crystal, symmetry, case, theory, remark, result, measured
AlPtMo3Nb3, R3, "Pb_{Al} defect, 1 in 4", PET-MAD-S 1.6 (machine-learned potential), -, substitutional energy 1.80 eV, -
GaCd2AgSe4, I-42m, "(100) facet, 9.0 Å film", LDA, -, electron affinity 4.99 eV, -
Al4GaP2As3, Imm2, "(100) facet, 7.9 Å film", MS0, -, ionization potential (IP) 5.64 eV, -
Ta2PdTe6, C2/m, "ultrathin sheet, 1 layer", HSE06, -, electron work function 4.84 eV, -
SnInSc4C2, P-6m2, "(11-20) facet, 8.3 Å film", r2SCAN, -, electron work function 3.13 eV, -
Fe2Ge3, P-4c2, "Bi_{Ge} defect (5-fold site), 1 in 24", rVV10, doubtful: it includes the strain energy of another functional's geometry, substitutional energy 0.70 eV, -
Mo2W2NbS10, Cm, "ultrathin sheet, 2 layers", HSEsol, -, computed E_gap 0.00 eV, -
Mg6Ag2Ga, P-3m1, "neutral Ag-on-Mg antisite (next to 4 Ag, 3 Ga and 7 Mg), 36-atom cell", N12-SX, -, mean density of states in a window of roughly ±0.4 eV centred on EF 0.235 states/eV per atom, -
IrNb, P4/mmm, "Rh_{Nb} defect, 25% Rh", WC, -, mean density of states in a window of roughly ±0.4 eV centred on EF 0.583 states/eV per atom, -
ZnNiY2, Fm-3m, "Cu_{Ni} defect, 1 in 8", PBEsol, -, mean density of states in a window of roughly ±0.4 eV centred on EF 0.726 states/eV per atom, -
Ag4Cu, C2/c, -, HSE06, doubtful: it includes the strain energy of another functional's geometry, heat of formation 0.05 eV per atom, -
AlHf2B6, P6/mmm, "(10-10) facet, 4.6 Å film", optB88-vdW, -, electron work function 4.62 eV, -
PtCu2Al, I-4m2, "(100) surface, 7.5 Å film", r2SCAN, -, electron work function 4.65 eV, -
ZnTe (zinc telluride), P4_2/mnm, "(100) facet, 18.5 Å film", r2SCAN+SOC, -, electron affinity 3.51 eV, ZnTe (F-43m): electron affinity = 3.5 eV (approximate value)
Y2Pt4NiAl3, P-4m2, "neutral Al vacancy (8-fold site), 30-atom cell, from the pure elements", HSE06, doubtful: it includes the strain energy of another functional's geometry, formation energy 2.47 eV, -
Rh2Sr, P6_3/mmc, -, LDA, doubtful: it includes the strain energy of another functional's geometry, heat of formation -0.28 eV per atom, -